Calculated properties

OH-terminated amorphous HfO2 (6.7 OH nm⁻²), surface Hf atom (bonded to 6 O, and to N of the adsorbate; 1.4 Å below the adsorbate-free surface's top heavy atom) beside intact adsorbed Hf(NMe2)4, coverage 0.84 × 10¹⁴ cm⁻²
functional: r²SCAN ΔSCF on r²SCAN+rVV10 geometries
remark: its lab check passed, but had no case like this; one small patch, and a learned potential made the glass; its calibration, in a metal, may not carry over; at best metastable, as a reacted form is lower; a bond of the surface opens; less sure for a transition metal in a compound
Hf 4f7/2 XPS peak position on a binding-energy scale zeroed at the adsorbate-free surface's vacuum level and calibrated with one measured line: 21.09 eV